First-principles data

Crystal & Space group & Theory & Remark & top zone-centre optical mode [cm^-1] \\
\hline
tetragonal Mg$_5$S$_4$Se & I4/mmm & PET-OMat-S (machine-learned potential) & without LO-TO splitting & 343 \\
HgInPSe & R3m & DFT-PBEsol & without LO-TO splitting & 301 \\
orthorhombic TaCuGe & Pnma & PET-OMAD-S (machine-learned potential) & without LO-TO splitting & 268 \\
hexagonal Zr$_4$ZnInC$_2$ & P$\bar{6}$m2 & DFT-PBEsol & without LO-TO splitting & 575 \\
tetragonal MnFe$_2$B & I$\bar{4}$ & PET-OMat-S (machine-learned potential) & without LO-TO splitting & 577 \\
trigonal Ti$_3$TaIn$_2$C$_2$ & P3m1 & DFT-PBEsol & without LO-TO splitting & 667 \\
tetragonal Fe$_5$Co$_2$Pt$_2$Ni & P4mm & DFT-PBEsol & without LO-TO splitting & 276 \\
monoclinic Zr$_3$Ru$_2$Si$_4$ & C2/m & PET-MAD-S 1.6 (machine-learned potential) & without LO-TO splitting & 437 \\